Simulation summary

When a neutral V(N) center (site 1 of 4) in GeSi2N4 (Cc) (relative to the pure elements, supercell of 28 atoms) is calculated with DFT-LDA (remark: doubtful: it includes the strain energy of another functional's geometry), the formation energy is 4.92 eV.